Crystal & Symmetry & System & Theory & Remark & Result \\
\hline
monoclinic ZnGaInO$_4$ & P2/m, No. 10 & Sn$_{In}$-v$_{Ga}$ pair, cation-ordered supercell, global-minimum configuration found per charge state & DFT-HSE06 & its two charges lie on unlike sites or axes; not checked against measurements & transition level above valence band (-1/-2) 1.35 eV; pressure coefficient of the transition level's height above the valence band (-1/-2) -4 meV/GPa; pressure coefficient of the transition level's depth below the conduction band (-1/-2) 27 meV/GPa \\
amorphous SiO$_2$ surface with OH at an areal density of 4.1 nm⁻² & - & C atom (in a molecule with no bond to the surface; bonded to H, 2 C and Hf; one of 10 alike) of intact adsorbed HfCp2Me2, adsorption density 0.69 nm⁻² & PBEsol ΔSCF on r2SCAN+rVV10 geometries & its lab check passed, but had no case like this; one small patch, and a learned potential made the glass; the surface is metastable, as it has a lower form & core-level C 1s binding energy (from the vacuum level of the adsorbate-free surface, calibrated to one measured line) 289.83 eV \\
aqueous equilibrium [Ru(SO4)(H2O)5]⁺ + SO4²⁻ ⇌ [Ru(SO4)2(H2O)4]⁻ + H2O & - & ligand, in any protonation state: sulfate & LC-ωPBE-D3(BJ)/SMD//B3LYP-D4 with no outer waters & the same calculation in ωB97M-V/SMD missed its lab check; the method's mean absolute error on like measurements is 8.8 log units & log10 of the binding constant at 25 °C 14.1 \\
the gas-phase reaction WCl2(OH)4 → WCl2(OH)3 + OH & - & - & ωB97M-V//PBE0-D3(BJ) & not checked against measurements & bond dissociation enthalpy at 298 K 292.0 kJ/mol; Gibbs energy of reaction at 298 K and 1 bar 243 kJ/mol; Gibbs energy of reaction at 500 K and 1 bar 211 kJ/mol; Gibbs energy of reaction at 700 K and 1 bar 179 kJ/mol \\
wurtzite AlN with Sr on 4.17% of the cation sites and Hf on 4.17% of the cation sites & - & stress-free, one quasi-random Al44Sr2Hf2N48 cell, single domain & DFT-HSE06 & not checked against measurements & piezoelectric constant e33 1.72 C/m²; piezoelectric constant e31 -0.59 C/m²; piezoelectric constant e15 -0.35 C/m²; piezoelectric constant e31,f of a clamped film -1.20 C/m² \\
the aqueous equilibrium [CoF4(H2O)2]⁻ + F⁻ ⇌ [CoF5(H2O)]²⁻ + H2O & - & - & ωB97M-V/SMD//B3LYP-D4 with 12 explicit outer waters plus a DLPNO-CCSD(T) correction found without them & the same calculation in ωB97M-V/SMD missed its lab check; the method's mean absolute error on like measurements is 2.3 log units; a species may have a lower form & log10 of the binding constant at 25 °C -1.2 \\
Si(111) with top-site H termination (one H per top Si atom) and 5.2 I per nm² substituted for H & - & removal of one surface atom as SiI4(g), in-plane supercell area: 1.15 nm2 & r2SCAN+rVV10 & not checked against measurements; an upper bound & removal energy (at the easiest site found, with any ligands taken from the surface) 6.98 eV \\
pair of neutral O and Cr atoms in vacuum & - & energetically most favorable electronic state identified & scalar-relativistic r2SCAN & - & energy of the next electron configuration found above the lowest (0.9 Å apart) 0.87 eV; energy of the next electron configuration found above the lowest (1 Å apart) 0.03 eV; energy of the next electron configuration found above the lowest (1.1 Å apart) 0.11 eV; energy of the next electron configuration found above the lowest (1.2 Å apart) 0.15 eV; energy of the next electron configuration found above the lowest (1.3 Å apart) 0.51 eV; energy of the next electron configuration found above the lowest (1.4 Å apart) 0.82 eV \\
electron-attachment-induced fragmentation of vapor-phase HfO(OH)$_2$ into Hf(OH)$_2$⁻ and neutral O & - & - & PBE0-D3(BJ)//ωB97X-D3(BJ) & not checked against measurements & thermochemical threshold energy at 0 K 6.65 eV \\
CHC(O)CF$_2$O* → CHC(CF$_2$)O* + O* on Cu(111) & - & - & RPBE//rev-vdW-DF2 & - & activation barrier from the adsorbed reactant 1.49 eV \\
gas-phase dissociative ionization e⁻ + ZnEt2 → ZnEt⁺ + C2H5 + 2 e⁻ & - & - & CCSD(T)//ωB97X-D3(BJ) & not checked against measurements & thermochemical threshold energy at 0 K 9.88 eV \\
bare Mo(110) & - & reaction Ru(PhEt)(Et-chd) → C16H21Ru* + H* (by C-H scission; Ru(PhEt)(Et-chd) = (1-ethyl-1,4-cyclohexadiene)(ethylbenzene)ruthenium), 1.12 nm² cell, gas at 10 Pa & transition-state theory on r2SCAN+rVV10 & this method missed its lab check on sticking probabilities; assumes that the H is carried off; crowded by its periodic images; the adsorbed molecule has a nearly broken bond & log10 of the net rate per site in s⁻¹, ignoring competing reactions (150 °C) 4.2; log10 of the net rate per site in s⁻¹, ignoring competing reactions (250 °C) 4.1; log10 of the net rate per site in s⁻¹, ignoring competing reactions (350 °C) 4.1; log10 of the net rate per site in s⁻¹, ignoring competing reactions (450 °C) 4.0 \\
an antiparallel bilayer of PtSe2 with its upper layer shifted 5/12 of the cell's long diagonal from AbC CbA stacking & - & under a vertical pressure of 4 GPa, sites lettered from the bottom, anions in capitals, AbC AcB is at 1/3 & r2SCAN+rVV10 & not checked against measurements & energy (enthalpy) relative to AbC AcB stacking 33.90 meV per unit cell; interlayer spacing between the facing atomic planes 2.639 Å; electrostatic potential step (vacuum above minus below) 89.3 mV \\
gas-phase dissociative ionization e⁻ + Ti(OiPr) → Ti + OiPr⁺ (rearranged) + 2 e⁻ & - & - & B2GP-PLYP-D3(BJ)//ωB97X-D3(BJ) & not checked against measurements; a ground state's spin is unsure & thermochemical threshold energy at 0 K 9.53 eV \\
initially clean Ir(111) after adsorption of 11.8 N atoms per nm² & - & in-plane supercell area: 0.76 nm2 & r2SCAN+rVV10 & - & mean Bader charge before the modification (surface Ir bonded to 2 N of the added atoms) -0.07 e; mean Bader charge after the modification (surface Ir bonded to 2 N of the added atoms) 0.48 e; mean length of the intact back bonds to Ir before the modification (surface Ir bonded to 2 N of the added atoms) 2.699 Å; mean length of the intact back bonds to Ir after the modification (surface Ir bonded to 2 N of the added atoms) 2.743 Å \\
tetragonal GeSi$_3$ & P$\bar{4}$m2, No. 115 & Mo$_{Si}$, ordered alloy, 1c site with 4 Si nearest neighbors at an average distance of 2.36 Å & DD-RSH-CAM & a charge may not be stable; this method missed its lab check & highest stable charge 0.00 e; lowest stable charge -1 e \\